Simulation summary

When MoPtSe$_4$ (P-6m2, No. 187) is calculated with rev-vdW-DF2 (remark: doubtful: it includes the strain energy of another functional's geometry), the formation energy is -0.24 eV/atom.
We ran AM05 on Ba$_2$Mn$_2$Sb$_2$O (P6$_3$/mmc, No. 194) ((0001) biaxial strain, ε = +2%) and found that its magnetic moment is 1.37 μB/atom.
When Cd$_2$Zn$_2$S$_3$Se (P3m1, No. 156) (with the lattice vectors of Mg$_2$Zn$_2$S$_3$Se) is calculated with PET-OMat-S (machine-learned potential), the lowest optical phonon at the zone centre (negative if imaginary) is 31.19 cm⁻¹.
When SnZnTe$_2$ (R-3m, No. 166) (at 4 GPa) is calculated with DFT-PBEsol, the density of states within about 0.2 eV of the Fermi level is 0.322 states/eV per atom and the mean Fermi velocity is 8.849 10⁵ m/s.
When NbW2MoSe8 (Pmm2) (+0.75% biaxial strain in the (010) plane) is calculated with DFT-PBE, the calculated band gap is 0.00 eV.
We ran DFT-PBE on Ta$_3$S$_2$ (Aem2, No. 39) ((100) biaxial strain, ε = -3%) and found that its longest distance from S to its first shell of neighbours is 2.560 Å and its strain normal to the (100) plane is 1.667 %.
We ran PET-OMat-S (machine-learned potential) on TaNb3C2N2 (I4/mmm) (-0.5% biaxial strain in the (001) plane) and found that its volume is 11.1 Å³/atom.
We ran DFT-PBEsol on rock-salt indium(III) nitride (Fm-3m, No. 225) (shear strain of +0.75% between the [110] and [001] directions) and found that its mean distance to the nearest neighbour is 2.320 Å, its shortest distance from N to its first shell of neighbours is 2.320 Å and its longest distance from N to its first shell of neighbours is 2.320 Å.
We ran DFT-r2SCAN on cubic CaZrO3 (Pm-3m) (at 3 GPa) (remark: without LO-TO splitting) and found that its highest zone-center phonon is 636 cm-1.
When Ga$_3$AlP$_3$As (R3m, No. 160) ((0001) biaxial strain, ε = +2%) is calculated with DFT-PBEsol, the lattice constant a is 3.965 Å, the lattice constant c is 37.77 Å, the density is 3.914 g/cm³, the mean distance to the nearest neighbour is 2.376 Å, the shortest distance from As to its first shell of neighbours is 2.438 Å and the longest distance from As to its first shell of neighbours is 2.452 Å.
We ran AM05 on CuAu-ordered Ga$_{0.5}$In$_{0.5}$Sb and found that its volume is 31.7 Å³/atom.
We ran DFT-PBEsol on InAl5P6 (P3m1) and found that its formation energy is -0.50 eV/atom.
We ran DFT-PBE on copper(II) tungstate (P-1, No. 2) (remark: doubtful: the gap is so narrow that the bands may be crossed or inverted) and found that its calculated band gap is 0.10 eV. In the lab, CuWO4 (P-1) shows a band gap of 2.25 eV.
When CdZn$_2$O$_3$ (Cm, No. 8) is calculated with DFT-r2SCAN, the lattice constant a is 12.33 Å, the lattice constant b is 3.338 Å, the lattice constant c is 7.954 Å, the density is 6.083 g/cm³, the mean distance to the nearest neighbour is 2.005 Å and the β of the conventional cell is 103.8 °.
When sinoite (disilicon dinitride oxide) (shear strain of +1.5% between the [001] and [100] directions) is calculated with DFT (LDA), the calculated smallest direct gap is 4.761 eV.
We ran DFT-r2SCAN on HfTi$_2$IrSi$_4$ (Pm, No. 6) ((001) biaxial strain, ε = +2.4%) and found that its density of states within about 0.2 eV of the Fermi level is 0.457 states/eV per atom, its energy relative to the unstrained cell is 12.35 meV/atom and its mean in-plane stress, positive in tension is 5.559 GPa.